DFT results

## zinc-blende GaSb in F-43m, O on Sb's site, charge -1, O relaxed off the site
DFT (PBEsol) results
remark: from a small supercell, whose images affect the defect strongly
O–Ga distance for the 2 nearest Ga atoms among the neighbors of O and of its initial site: 1.98 Å
3rd shortest O–Ga distance, counting neighbors of O and of its unrelaxed position: 2.01 Å
d(O–Ga) for the 4th closest Ga atom among the neighbours of O and of its initial site: 3.40 Å